Computed values

Calculations on Sn2AuAgSe4 (space group Fmm2, no. 42) with r2SCAN+rVV10 yield an Ag 4d partial density of states at the Fermi level per eV per Ag atom of 0.020, an Au 5d partial density of states at the Fermi level per eV per Au atom of 0.080, a Sn 5s partial density of states at the Fermi level per eV per Sn atom of 0.11, a Sn 5p partial density of states at the Fermi level per eV per Sn atom of 0.12 and a Se 4p partial density of states at the Fermi level per eV per Se atom of 0.15.
Calculations on PtTa (space group P4/mmm, no. 123) with DFT (r2SCAN) yield a Ta 5d partial density of states at the Fermi level per eV per Ta atom of 0.64 and a Pt 5d partial density of states at the Fermi level per eV per Pt atom of 0.29.
Calculations on Sn4PtRh (space group P4/mmm, no. 123) with DFT (r2SCAN) yield a Rh 4d partial density of states at the Fermi level per eV per Rh atom of 0.24, a Pt 5d partial density of states at the Fermi level per eV per Pt atom of 0.13, a Sn 5s partial density of states at the Fermi level per eV per Sn atom of 0.062 and a Sn 5p partial density of states at the Fermi level per eV per Sn atom of 0.22.
With DFT (r2SCAN), we obtain for Zr3HfC3N (space group R3m, no. 160) a Hf 5d partial density of states at the Fermi level per eV per Hf atom of 0.15, a Zr 4d partial density of states at the Fermi level per eV per Zr atom of 0.20, a C 2p partial density of states at the Fermi level per eV per C atom of 0.10 and a N 2p partial density of states at the Fermi level per eV per N atom of 0.071.